1. orthorhombic YWN3 (Cmcm): r²SCAN shifted to the HSE06 gap calculated onset above band gap 0.63 eV, onset of direct absorption at 10 per μm 3.34 eV, direct absorption at 589 nm 0.00 per μm, efficiency of an ideal solar cell 0.5 μm thick by direct absorption 6.6 %
2. LiAcVN3 (Cmcm): r2SCAN nearest neighbours (V–N) 1.78 Å, nearest neighbours (Li–N) 2.00 Å, nearest neighbours (Ac–N) 2.72 Å
3. MgPd5Zn4 (P4/mmm): r2SCAN unscreened plasma energy of free electrons 6.74 eV, least unscreened plasma energy over polarisations 6.35 eV, plasmonic quality −ε1/ε2 at 633 nm 0.70, sunlight absorbed by an opaque piece 32 %, daylight through a 10 nm film 39 %, width of hyperbolic range 0.00 eV
4. cubic Sc2FeCu (Fm-3m): r2SCAN colour CIELAB (L*) 81, colour CIELAB (a*) -1, colour CIELAB (b*) 21, colour CIELAB (C*) 21
5. monoclinic Ba3TiMo2O9 (C2): r2SCAN mean spins with what they induce (Mo) 1.55 μB
6. trigonal Y2MgAu3 (P-3m1): r2SCAN formation energy -0.8 eV/atom
7. monoclinic C6H3N3O9 (P21): r²SCAN+rVV10 shifted to the HSE06 gap onset of direct absorption at 1 per μm 3.41 eV, calculated onset above band gap 0.09 eV, onset of direct absorption at 10 per μm 3.62 eV, direct absorption at 589 nm 0.00 per μm, efficiency of an ideal solar cell 0.5 μm thick by direct absorption 1.6 %
8. triclinic FeIn2Te3Se (P1): HSE06 calculated band gap 1.7 eV
9. CoSbS (Pbca): r2SCAN r2SCAN gap without the coupling 0.50 eV; vs expt.: band gap = 0.69 eV (thermal gap from high-temperature resistivity, Arrhenius fit of resistivity)
10. monoclinic Zn5Ga6 (C2/m): r2SCAN width of hyperbolic range 0.00 eV, mean interband ε2 from 800 to 2500 nm 72
11. monoclinic AgMg5O6 (C2/m): r2SCAN bulk over shear modulus 1.57, longitudinal sound speed 8.01 km/s, transverse sound speed 4.70 km/s, mean sound speed 5.21 km/s, Debye temperature 721 K, minimum lattice thermal conductivity 2.1 W/(m K)
12. hexagonal ScMg2 (P6/mmm): r2SCAN wavelength (dip in reflectance) 400 nm, reflectance (dip in reflectance) 30 %
13. Tl5TaSe6 (C2/m): r²SCAN+rVV10 mean Bader charge (Tl) 0.60 e, mean Bader charge (Ta) 1.88 e, mean Bader charge (Se) -0.81 e
14. Sr3PdCu (P21/m): r2SCAN states at the Fermi level 0.59 per eV per atom
15. orthorhombic CaLu2S4 (Pnma): r²SCAN shifted to the HSE06 gap calculated onset above band gap 0.86 eV, onset of direct absorption at 10 per μm 3.98 eV, direct absorption at 589 nm 0.00 per μm, efficiency of an ideal solar cell 0.5 μm thick by direct absorption 2.8 %
16. monoclinic Ca2Si9B36C (Cm): r2SCAN shear modulus 114 GPa, Young's modulus 277 GPa, Poisson ratio 0.22, density 2.50 g/cm³, hydrostatic bulk modulus 165 GPa, universal anisotropy index 0.20